Simulation summary

CeMgF6 (Fm-3m), compare: mixture by BEEF-vdW → formation energy in BEEF-vdW -3.748 eV per atom, spread of the formation energy over BEEF-vdW's ensemble 0.230 eV per atom, spread of the energy above the mixture of its competing phases 52 meV per atom, share of the ensemble in which it lies below the mixture of its competing phases 62 %
ZnSnF6 (R-3), compare: mixture by BEEF-vdW → formation energy in BEEF-vdW -2.528 eV per atom, spread of the formation energy over BEEF-vdW's ensemble 0.218 eV per atom, spread of the energy above the mixture of its competing phases 7 meV per atom, share of the ensemble in which it lies below the mixture of its competing phases 100 %
Mg3SiS4Br2 (P21), compare: mixture by BEEF-vdW → formation energy in BEEF-vdW -1.256 eV per atom, spread of the formation energy over BEEF-vdW's ensemble 0.155 eV per atom, spread of the energy above the mixture of its competing phases 11 meV per atom, share of the ensemble in which it lies below the mixture of its competing phases 0.0 %
Na2Pd2O3 (P-1), compare: mixture by BEEF-vdW → formation energy in BEEF-vdW -0.909 eV per atom, spread of the formation energy over BEEF-vdW's ensemble 0.212 eV per atom, spread of the energy above the mixture of its competing phases 3 meV per atom, share of the ensemble in which it lies below the mixture of its competing phases 0.0 %
GdCu3O6 (C2/m), compare: mixture by BEEF-vdW → formation energy in BEEF-vdW -1.153 eV per atom, spread of the formation energy over BEEF-vdW's ensemble 0.192 eV per atom, spread of the energy above the mixture of its competing phases 53 meV per atom, share of the ensemble in which it lies below the mixture of its competing phases 1 %
NaAl(CO3)2 (R-3), compare: mixture by BEEF-vdW → formation energy in BEEF-vdW -1.928 eV per atom, spread of the formation energy over BEEF-vdW's ensemble 0.178 eV per atom, spread of the energy above the mixture of its competing phases 40 meV per atom, share of the ensemble in which it lies below the mixture of its competing phases 63 %
TlInS2 (Fd-3m), compare: structure by BEEF-vdW → formation energy in BEEF-vdW -0.495 eV per atom, spread of the formation energy over BEEF-vdW's ensemble 0.091 eV per atom, spread of the energy above the lower structure in its try's report 17 meV per atom, share of the ensemble in which it lies below the lower structure in its try's report 0.0 %
Al2Si2O7 (P-31m), compare: mixture by BEEF-vdW → formation energy in BEEF-vdW -2.864 eV per atom, spread of the formation energy over BEEF-vdW's ensemble 0.289 eV per atom, spread of the energy above the mixture of its competing phases 9 meV per atom, share of the ensemble in which it lies below the mixture of its competing phases 0.0 %; vs measured: Al2Si2O7 (phase not stated): formation enthalpy -767.5 kcal/mol (298 K)
Be2C (Fm-3m), compare: elements by BEEF-vdW → formation energy in BEEF-vdW -0.212 eV per atom, spread of the formation energy over BEEF-vdW's ensemble 0.198 eV per atom; vs measured: formation enthalpy -0.4049 eV/atom (298 K)